First-principles data

C18H28CuN6O10 (space group P-1) was studied in r²SCAN+rVV10, where its field gradient Vzz (Cu) equals -7.79 ×10²¹ V/m², its field gradient's asymmetry (Cu) equals 0.15, its quadrupole coupling size (Cu) equals 41.5 MHz and its highest NQR line (Cu) equals 20.8 MHz.

orthorhombic CuZnIrO4 (space group Imma, orthorhombic) was studied in r²SCAN+U, where its field gradient Vzz (Cu) equals -12.9 ×10²¹ V/m², its field gradient's asymmetry (Cu) equals 0.01, its quadrupole coupling size (Cu) equals 68.7 MHz, its highest NQR line (Cu) equals 34.3 MHz, its field gradient Vzz (Zn) equals -1.29 ×10²¹ V/m² and its field gradient's asymmetry (Zn) equals 0.23.

triclinic CsTlGeTe3 (space group P-1, triclinic) was studied in r²SCAN+rVV10, where its field gradient Vzz (Ge) equals 4.81 ×10²¹ V/m², its field gradient's asymmetry (Ge) equals 0.82, its quadrupole coupling size (Ge) equals 22.8 MHz and its highest NQR line (Ge) equals 3.58 MHz.

Within r2SCAN, orthorhombic W2RhIr2B5 (space group Imm2, orthorhombic) is found to have a field gradient Vzz (W) of 11.4 ×10²¹ V/m², a field gradient's asymmetry (W) of 0.50, a field gradient Vzz (Rh) of -6.10 ×10²¹ V/m² and a field gradient's asymmetry (Rh) of 0.80.

rhombohedral NaPb2GaO6 (space group R3, rhombohedral) was studied in r2SCAN, where its field gradient Vzz (Na) equals 0.74 ×10²¹ V/m², its field gradient's asymmetry (Na) equals 0.00, its quadrupole coupling size (Na) equals 1.87 MHz, its highest NQR line (Na) equals 0.934 MHz, its field gradient Vzz (Ga) equals 0.86 ×10²¹ V/m² and its field gradient's asymmetry (Ga) equals 0.00.

Within r²SCAN+rVV10, triclinic C12H16Cl2O3S (space group P-1, triclinic) is found to have a field gradient Vzz (S) of 7.55 ×10²¹ V/m², a field gradient's asymmetry (S) of 0.16, a quadrupole coupling size (S) of 12.7 MHz and a highest NQR line (S) of 6.36 MHz.

Within r²SCAN+rVV10, monoclinic Tl3YBi2Se6 (space group C2/m, monoclinic) is found to have a field gradient Vzz (Y) of 1.12 ×10²¹ V/m², a field gradient's asymmetry (Y) of 0.08, a field gradient Vzz (Bi) of -3.07 ×10²¹ V/m², a field gradient's asymmetry (Bi) of 0.04, a quadrupole coupling size (Bi) of 31.3 MHz and a highest NQR line (Bi) of 5.22 MHz.

Within r²SCAN+rVV10, monoclinic C13H18F3NO4 (space group P2_1, monoclinic) is found to have a field gradient Vzz (N) of -8.26 ×10²¹ V/m², a field gradient's asymmetry (N) of 0.02, a quadrupole coupling size (N) of 4.08 MHz and a highest NQR line (N) of 3.09 MHz.

Within r2SCAN, orthorhombic MgScGaO4 (space group Imma, orthorhombic) is found to have a field gradient Vzz (Mg) of 0.57 ×10²¹ V/m², a field gradient's asymmetry (Mg) of 0.36, a quadrupole coupling size (Mg) of 2.74 MHz, a highest NQR line (Mg) of 0.801 MHz, a field gradient Vzz (Sc) of -1.20 ×10²¹ V/m² and a field gradient's asymmetry (Sc) of 0.87.

tetragonal La4Ag3Si (space group P4/mmm, tetragonal) was studied in r2SCAN, where its field gradient Vzz (Si) equals 1.49 ×10²¹ V/m² and its field gradient's asymmetry (Si) equals 0.00.

tetragonal La4AmN5 (space group I4, tetragonal) was studied in r2SCAN, where its field gradient Vzz (La) equals -5.06 ×10²¹ V/m², its field gradient's asymmetry (La) equals 0.80, its quadrupole coupling size (La) equals 25.2 MHz and its highest NQR line (La) equals 5.03 MHz.

Y2Au6Al3 (space group R-3c) was studied in r2SCAN, where its field gradient Vzz (Y) equals 3.91 ×10²¹ V/m², its field gradient's asymmetry (Y) equals 0.00, its field gradient Vzz (Al) equals 1.82 ×10²¹ V/m², its field gradient's asymmetry (Al) equals 0.74, its quadrupole coupling size (Al) equals 6.44 MHz and its highest NQR line (Al) equals 1.78 MHz.

Within r²SCAN+rVV10, hexagonal CaCu (space group P6_3/mmc, hexagonal) is found to have a field gradient Vzz (Ca) of -0.16 ×10²¹ V/m², a field gradient's asymmetry (Ca) of 0.00, a quadrupole coupling size (Ca) of 0.155 MHz and a highest NQR line (Ca) of 0.033 MHz.

Within r2SCAN, orthorhombic Sr2NiB10 (space group Pbam, orthorhombic) is found to have a field gradient Vzz (Sr) of 3.21 ×10²¹ V/m², a field gradient's asymmetry (Sr) of 0.50, a quadrupole coupling size (Sr) of 23.7 MHz, a highest NQR line (Sr) of 3.86 MHz, a field gradient Vzz (Ni) of 7.93 ×10²¹ V/m² and a field gradient's asymmetry (Ni) of 0.33.

Within r2SCAN, hexagonal CaNiAs (space group P6_3/mmc, hexagonal) is found to have a field gradient Vzz (Ca) of -0.98 ×10²¹ V/m², a field gradient's asymmetry (Ca) of 0.00, a quadrupole coupling size (Ca) of 0.971 MHz, a highest NQR line (Ca) of 0.208 MHz, a field gradient Vzz (As) of 1.02 ×10²¹ V/m² and a field gradient's asymmetry (As) of 0.00.

double perovskite tricalcium tungstate was studied in r2SCAN, where its field gradient Vzz (W) equals -5.64 ×10²¹ V/m² and its field gradient's asymmetry (W) equals 0.78.